[scalar-relativistic LDA] Rb–Os pair (neutral atoms, isolated), energies in the center-of-mass system, classical scattering by the repulsive branch of the lowest state identified (remark: not checked against measurements): transport cross-section σtr at E = 100 eV = 4.92 Å², transport cross-section σtr at E = 300 eV = 3.23 Å², transport cross-section σtr at E = 1000 eV = 1.86 Å², transport cross-section σtr at E = 3000 eV = 1.03 Å²
[scalar-relativistic CCSD(T)] Mo–Pd pair (neutral atoms, isolated), energies in the center-of-mass system, classical scattering by the repulsive branch of the lowest state identified (remark: not checked against measurements; less sure, as one determinant describes the pair poorly): transport cross-section σtr at E = 100 eV = 4.60 Å², transport cross-section σtr at E = 300 eV = 3.05 Å², transport cross-section σtr at E = 1000 eV = 1.79 Å², transport cross-section σtr at E = 3000 eV = 0.970 Å²
[scalar-relativistic Hartree-Fock] an isolated pair of neutral Br and Pt atoms, lowest electronic state found, classical scattering by the repulsive part of the potential, by centre-of-mass energy (remark: not checked against measurements): transport cross-section σtr at E = 100 eV = 4.91 Å², transport cross-section σtr at E = 300 eV = 3.23 Å², transport cross-section σtr at E = 1000 eV = 1.85 Å², transport cross-section σtr at E = 3000 eV = 1.02 Å²
[scalar-relativistic PBE0] Zr–Os pair (neutral atoms, isolated), energies in the center-of-mass system, classical scattering by the repulsive branch of the lowest state identified (remark: not checked against measurements): transport cross-section σtr at E = 100 eV = 4.69 Å², transport cross-section σtr at E = 300 eV = 3.22 Å², transport cross-section σtr at E = 1000 eV = 1.92 Å², transport cross-section σtr at E = 3000 eV = 1.07 Å²
[scalar-relativistic LDA] F–Ne pair (neutral atoms, isolated), energies in the center-of-mass system, classical scattering by the repulsive branch of the lowest state identified (remark: not checked against measurements): transport cross-section σtr at E = 100 eV = 1.59 Å², transport cross-section σtr at E = 300 eV = 0.854 Å², transport cross-section σtr at E = 1000 eV = 0.381 Å², transport cross-section σtr at E = 3000 eV = 0.142 Å²
[scalar-relativistic CCSD(T)] Ag–Au pair (neutral atoms, isolated), energies in the center-of-mass system, classical scattering by the repulsive branch of the lowest state identified (remark: not checked against measurements): transport cross-section σtr at E = 100 eV = 5.62 Å², transport cross-section σtr at E = 300 eV = 3.68 Å²
[scalar-relativistic PBE0] Cu–Sb pair (neutral atoms, isolated), energies in the center-of-mass system, classical scattering by the repulsive branch of the lowest state identified (remark: not checked against measurements): transport cross-section σtr at E = 100 eV = 4.36 Å², transport cross-section σtr at E = 300 eV = 2.82 Å², transport cross-section σtr at E = 1000 eV = 1.54 Å², transport cross-section σtr at E = 3000 eV = 0.816 Å²
[scalar-relativistic PBE0] Zn–Rh pair (neutral atoms, isolated), energies in the center-of-mass system, classical scattering by the repulsive branch of the lowest state identified (remark: not checked against measurements): transport cross-section σtr at E = 100 eV = 4.16 Å², transport cross-section σtr at E = 300 eV = 2.61 Å², transport cross-section σtr at E = 1000 eV = 1.43 Å², transport cross-section σtr at E = 3000 eV = 0.785 Å²
[scalar-relativistic LDA] Ir–Ir pair (neutral atoms, isolated), energies in the center-of-mass system, classical scattering by the repulsive branch of the lowest state identified (remark: not checked against measurements): transport cross-section σtr at E = 100 eV = 5.17 Å², transport cross-section σtr at E = 300 eV = 3.62 Å², transport cross-section σtr at E = 1000 eV = 2.22 Å², transport cross-section σtr at E = 3000 eV = 1.31 Å²
[scalar-relativistic MP2] an isolated pair of neutral Mn and Br atoms, lowest electronic state found, classical scattering by the repulsive part of the potential, by centre-of-mass energy (remark: not checked against measurements; less sure, as one determinant describes the pair poorly): transport cross-section σtr at E = 100 eV = 3.82 Å², transport cross-section σtr at E = 300 eV = 2.37 Å², transport cross-section σtr at E = 1000 eV = 1.26 Å²
[scalar-relativistic Hartree-Fock] an isolated pair of neutral C and Sn atoms, lowest electronic state found, classical scattering by the repulsive part of the potential, by centre-of-mass energy (remark: not checked against measurements): transport cross-section σtr at E = 100 eV = 2.79 Å², transport cross-section σtr at E = 300 eV = 1.58 Å², transport cross-section σtr at E = 1000 eV = 0.761 Å², transport cross-section σtr at E = 3000 eV = 0.331 Å²
[scalar-relativistic ωB97M-V] an isolated pair of neutral Ru and Pb atoms, lowest electronic state found, classical scattering by the repulsive part of the potential, by centre-of-mass energy (remark: not checked against measurements): transport cross-section σtr at E = 100 eV = 5.70 Å², transport cross-section σtr at E = 300 eV = 3.70 Å², transport cross-section σtr at E = 1000 eV = 2.12 Å², transport cross-section σtr at E = 3000 eV = 1.19 Å²
[scalar-relativistic PBE0] Si–Rb pair (neutral atoms, isolated), energies in the center-of-mass system, classical scattering by the repulsive branch of the lowest state identified (remark: not checked against measurements): transport cross-section σtr at E = 100 eV = 3.99 Å², transport cross-section σtr at E = 300 eV = 2.22 Å², transport cross-section σtr at E = 1000 eV = 1.05 Å², transport cross-section σtr at E = 3000 eV = 0.489 Å²
[scalar-relativistic CCSD(T)] B–Ti pair (neutral atoms, isolated), energies in the center-of-mass system, classical scattering by the repulsive branch of the lowest state identified (remark: not checked against measurements; less sure, as one determinant describes the pair poorly): transport cross-section σtr at E = 100 eV = 1.85 Å², transport cross-section σtr at E = 300 eV = 1.02 Å², transport cross-section σtr at E = 1000 eV = 0.419 Å², transport cross-section σtr at E = 3000 eV = 0.163 Å²
[scalar-relativistic r2SCAN] Cr–Rb pair (neutral atoms, isolated), energies in the center-of-mass system, classical scattering by the repulsive branch of the lowest state identified (remark: not checked against measurements): transport cross-section σtr at E = 100 eV = 4.03 Å², transport cross-section σtr at E = 300 eV = 2.45 Å², transport cross-section σtr at E = 1000 eV = 1.30 Å², transport cross-section σtr at E = 3000 eV = 0.639 Å²
[scalar-relativistic Hartree-Fock] P–Lu pair (neutral atoms, isolated), energies in the center-of-mass system, classical scattering by the repulsive branch of the lowest state identified (remark: not checked against measurements): transport cross-section σtr at E = 100 eV = 4.04 Å², transport cross-section σtr at E = 300 eV = 2.45 Å², transport cross-section σtr at E = 1000 eV = 1.26 Å², transport cross-section σtr at E = 3000 eV = 0.645 Å²
[scalar-relativistic Hartree-Fock] Al–Zr pair (neutral atoms, isolated), energies in the center-of-mass system, classical scattering by the repulsive branch of the lowest state identified (remark: not checked against measurements): transport cross-section σtr at E = 100 eV = 3.92 Å², transport cross-section σtr at E = 300 eV = 2.20 Å², transport cross-section σtr at E = 1000 eV = 1.04 Å², transport cross-section σtr at E = 3000 eV = 0.489 Å²
[scalar-relativistic CCSD(T)] V–Sb pair (neutral atoms, isolated), energies in the center-of-mass system, classical scattering by the repulsive branch of the lowest state identified (remark: not checked against measurements): transport cross-section σtr at E = 100 eV = 4.64 Å², transport cross-section σtr at E = 300 eV = 2.82 Å², transport cross-section σtr at E = 1000 eV = 1.46 Å², transport cross-section σtr at E = 3000 eV = 0.755 Å²
[scalar-relativistic LDA] Ca–Pb pair (neutral atoms, isolated), energies in the center-of-mass system, classical scattering by the repulsive branch of the lowest state identified (remark: not checked against measurements): transport cross-section σtr at E = 100 eV = 4.96 Å², transport cross-section σtr at E = 300 eV = 3.01 Å², transport cross-section σtr at E = 1000 eV = 1.61 Å², transport cross-section σtr at E = 3000 eV = 0.837 Å²
[scalar-relativistic r2SCAN] P–Cl pair (neutral atoms, isolated), energies in the center-of-mass system, classical scattering by the repulsive branch of the lowest state identified (remark: not checked against measurements): transport cross-section σtr at E = 100 eV = 3.23 Å², transport cross-section σtr at E = 300 eV = 1.77 Å², transport cross-section σtr at E = 1000 eV = 0.772 Å², transport cross-section σtr at E = 3000 eV = 0.326 Å²
[scalar-relativistic PBE0] As–Hf pair (neutral atoms, isolated), energies in the center-of-mass system, classical scattering by the repulsive branch of the lowest state identified (remark: not checked against measurements): transport cross-section σtr at E = 100 eV = 4.67 Å², transport cross-section σtr at E = 300 eV = 2.97 Å², transport cross-section σtr at E = 1000 eV = 1.68 Å², transport cross-section σtr at E = 3000 eV = 0.941 Å²
[scalar-relativistic PBE0] Ne–Te pair (neutral atoms, isolated), energies in the center-of-mass system, classical scattering by the repulsive branch of the lowest state identified (remark: not checked against measurements): transport cross-section σtr at E = 100 eV = 3.44 Å², transport cross-section σtr at E = 300 eV = 2.10 Å², transport cross-section σtr at E = 1000 eV = 1.03 Å², transport cross-section σtr at E = 3000 eV = 0.483 Å²
[scalar-relativistic Hartree-Fock] P–As pair (neutral atoms, isolated), energies in the center-of-mass system, classical scattering by the repulsive branch of the lowest state identified (remark: not checked against measurements): transport cross-section σtr at E = 100 eV = 3.49 Å², transport cross-section σtr at E = 300 eV = 1.98 Å², transport cross-section σtr at E = 1000 eV = 1.00 Å², transport cross-section σtr at E = 3000 eV = 0.468 Å²
[scalar-relativistic LDA] Sr–Mo pair (neutral atoms, isolated), energies in the center-of-mass system, classical scattering by the repulsive branch of the lowest state identified (remark: not checked against measurements): transport cross-section σtr at E = 100 eV = 4.75 Å², transport cross-section σtr at E = 300 eV = 3.05 Å², transport cross-section σtr at E = 1000 eV = 1.66 Å², transport cross-section σtr at E = 3000 eV = 0.864 Å²